Relaxed structures from a DFT study of the aqueous cleavage of the Ge-O bond of Ge(OH)2F-OGe(OH)3 (a cluster model of GeO2) by HF with H3O⁺; 3 further explicit waters, its parts already together

They can include metastable forms and fragments. Learned potentials proposed many of the starting structures.

The reactants' complex (2 F, 2 Ge, 15 H and 10 O atoms, charge +1, singlet), relaxed in B3LYP-D4 in a continuum of water:
29
pbc="F F F"
O -1.791 -2.398 1.693
Ge -0.754 -1.638 0.48
O 0.782 -1.037 1.126
O -0.347 -2.703 -0.887
O -1.784 -0.37 -0.184
Ge -1.566 1.168 -1.003
O -1.667 1.057 -2.746
O -0.201 2.11 -0.383
F -2.97 2.099 -0.536
F 0.597 0.132 -3.838
O -0.208 2.76 2.059
O 0.322 0.588 3.304
O 1.393 -1.877 -2.794
O 2.012 0.772 -0.563
H -1.343 -3.116 2.172
H 0.654 -0.486 1.938
H -0.112 -3.607 -0.614
H -0.836 0.708 -3.155
H 0.692 1.634 -0.515
H 2.118 0.388 -1.447
H -0.023 1.903 2.6
H -0.23 2.51 1.047
H 0.783 -2.168 -2.067
H 1.067 0.679 3.922
H -0.417 0.248 3.836
H 0.95 -0.722 -3.375
H 2.266 -1.761 -2.384
H -1.088 3.097 2.31
H 1.7 0.028 0.006
